DFT results

PBEsol gives Ge11Sn3 [Cm] a DOS within ~0.4 eV of E_F of 0.068 states/eV per atom.
PBEsol predicts that Mn2PtGa intermetallic [Pmmm] (ε_[010] = +2%, uniaxial) has a DOS within ~0.4 eV of E_F of 0.804 states/eV per atom, a maximum local spin moment of 3.072 Bohr magnetons, a strain energy per atom of 2.383 meV atom⁻¹ and a uniaxial stress (tension positive) of 2.978 GPa.
PBE+D3(BJ) gives Mg2CaHgO4 [R3m] a lattice parameter a of 3.192 Å, a lattice parameter c of 31.87 Å, a ρ_calc of 6.260 g/cm3, a mean NN distance of 2.229 Å, a shortest O nearest-neighbour distance of 2.133 Å and a largest O–ligand distance in the first coordination shell of 2.428 Å.
PBEsol predicts that a sheet of SnS2 (+1% uniaxial strain along a shortest lattice vector) (remark: without LO-TO splitting) has a highest optical phonon frequency at Γ of 354 1/cm.